DFT results

Task: estimate the r2SCAN+rVV10 result for a P4mm BaTiO3(001) slab between two RuO2-terminated SrRuO3(001) electrodes held at the same potential (17 cation planes thick, ending in BaO, cubic perovskite SrRuO3 strained to fit the film, abrupt single-domain model, with Ca in place of all the outermost cations at its top interface, polarized toward the top interface, at the interface that the polarization points toward) (remark: not checked against measurements).
Answer: areal density of O(film)–Ru(electrode) contacts 6.4 per nm², minimum O(film)–Ru(electrode) interatomic distance d_min 1.95 Å, average O–Ru contact length (O in the film, Ru in the electrode) 1.95 Å, areal density of Ca(film)–O(electrode) contacts 25.4 per nm², minimum Ca(film)–O(electrode) interatomic distance d_min 2.66 Å and average Ca–O contact length (Ca in the film, O in the electrode) 2.66 Å

Q: What does r2SCAN+rVV10 give for the Ru(0001)/P21/c-Hf0.5Zr0.5O2(001)/Ru(0001) heterostructure in short circuit (8 cation planes thick, ordered alloy, clamped to the polar phase's lattice, twofold axis a along the polar phase's long axis, hcp Ru strained to fit the film, abrupt single-domain model, at the wider of its two interfaces) (remark: not checked against measurements; the electrode is strained by up to 5.9%)?
A: The areal density of O(film)–Ru(electrode) contacts is 11.4 per nm², the minimum O(film)–Ru(electrode) interatomic distance d_min is 2.12 Å, the average O–Ru contact length (O in the film, Ru in the electrode) is 2.19 Å, the areal density of Hf(film)–Ru(electrode) contacts is 13.9 per nm², the minimum Hf(film)–Ru(electrode) interatomic distance d_min is 2.89 Å and the average Hf–Ru contact length (Hf in the film, Ru in the electrode) is 3.20 Å.